First-principles data

TASK run on O-vacancy complex with 2 N in place of 2 neighboring O, near the interface between amorphous La2O3 and the amorphous SiO2 beneath it, 0.5 Å from interface 1 on the amorphous La2O3 side (remark: one site in one model; shallow levels aren't counted) finished: stable charge state at the VBM of amorphous La2O3 = 2 e, equilibrium charge state at E_F = E_C in a-La2O3 = -2 e
HSE06 run on V_O with 2 added H near the a-La2O3/a-HfO2 interface, 0.5 Å from interface 1 on the amorphous HfO2 side (remark: one site in one model; shallow levels aren't counted; the passivant doesn't stay bonded at the defect; includes a wider rearrangement of the stack; its depth differs with its charge) finished: stable charge state at the VBM of amorphous La2O3 = 4 e, equilibrium charge state at E_F = E_C in a-La2O3 = -2 e